tetragonal ZrGeO4 (space group P-421m, #113), (302) facet / r2SCAN / γ_surf: 0.90 J m-2
orthorhombic NbPd2Pt (space group Pmmn, #59), (100) facet / r2SCAN / γ_surf: 1.86 J m-2
TaW4 (space group R-3m), (01-15) surface / r2SCAN / γ_surf: 3.40 J m-2
PbNi2V2O8 (space group I41cd), (101) surface / r²SCAN+U (remark: may be polar) / γ_surf: 0.90 J m-2
orthorhombic CaNiAl4 (space group Cmcm, #63), (100) facet, NSP calculation / r2SCAN / γ_surf: 1.34 J m-2
monoclinic PtC8S4F12 (space group P21/c, #14), (10-1) facet / r²SCAN+D4 / γ_surf: 0.09 J m-2
tetragonal Be8Sn7SiAs16 (space group I-4, #82), (102) facet / r2SCAN (remark: may be polar) / γ_surf: 0.89 J m-2
hexagonal Ti3C2As (space group P63/mmc, #194), (20-21) facet / PBEsol / γ_surf: 2.05 J m-2
Lu2Ni2Al (space group Immm), (112) surface, no spin / r²SCAN+rVV10 / γ_surf: 1.69 J m-2
Hf3OsCu2 (space group P4/mmm), (110) surface / r2SCAN / γ_surf: 1.91 J m-2
monoclinic AgCuAl2Te2Se2 (space group C2, #5), (20-1) facet / r²SCAN+rVV10 / γ_surf: 0.46 J m-2
Cd2Nb2O7 (space group Fd-3m), (111) surface / r²SCAN+rVV10 / γ_surf: 1.44 J m-2
rhombohedral Sb3Te4 (space group R-3m, #166), (0001) facet / r²SCAN+rVV10 / γ_surf: 0.19 J m-2
monoclinic Bi5Ir2O12 (space group C2/m, #12), (10-1) facet / r2SCAN / γ_surf: 0.36 J m-2
Na2GeSe3 (space group P21/c), (11-1) surface / r²SCAN+rVV10 / γ_surf: 0.38 J m-2
cubic V6GeSi (space group Pm-3, #200), (321) facet / PBEsol / γ_surf: 2.77 J m-2